Simulation summary

rev-vdW-DF2 gives MoO2Br2* → MoO2Br* + Br* on Mo(321) precovered with 7.2 CO/nm² (lateral cell area: 1.11 nm²) (remark: this method missed its lab check on clean surfaces' barriers; the layer rearranges into a higher form than its reference, and a lower one may exist; it may split as it lands; the saddle has no imaginary mode on a rigid slab) an E_a from the adsorbed reactant of 0.53 eV.
r²SCAN+rVV10//rev-vdW-DF2 gives the elementary step Mo(OH)Cl4* + * → MoOCl4* + H* on Mo5Si3(110) with Si termination (remark: the same calculation in rev-vdW-DF2 missed its lab check) an E_a from the adsorbed reactant of 0.90 eV.
RPBE//rev-vdW-DF2 gives the reaction MoCl4* → MoCl3* + Cl* on Si-terminated tetragonal MoSi2(112) precovered with 6.5 CH3 per nm² (lateral cell area: 1.24 nm²) (remark: the surface itself rearranges; the layer rearranges into a higher form than its reference, and a lower one may exist; the layer has a lower arrangement that the search missed; may include a further rebuilding of the surface; the reactant is unbound in this method, so this means little) an E_a from the adsorbed reactant of 0.44 eV.
RPBE//rev-vdW-DF2 predicts that the reaction Ir(Me-amd)(CO)2* → Ir(CH3NC(CH3)NCH2)(CO)2* + H* on Ir(111) precovered with 15.5 Zn per nm² (1.61 nm² cell, Me-amd: N,N'-dimethylacetamidinate) (remark: the reactant is unbound in this method, so this means little) has an E_a from the adsorbed reactant of 1.97 eV.